Computed values

r2SCAN molecular dynamics gives the recoil ejection of F from the surface of initially bare TiN(100), then modified (N replaced by 3 F: 5.6 per nm²) (kick along the outward normal to the F atom, which has 1 F-Ti bond to the surface and lies 0.02 Å below the highest atom, 0.71 nm² cell at 0 K, one trajectory after a recoil of 8.328 eV) (remark: the fragment may still share charge with the slab where its flight was stopped) a force on fluorine directed back towards the surface at 54.48 fs of 0.44 eV/Å and a force on fluorine directed back towards the surface at 66.41 fs of 0.16 eV/Å.